DFT results

Calculations on MgAl6As4Se4 in I-42m, #121 with HSE06 hybrid DFT yield a theoretical minimum direct energy gap of 2.53 eV.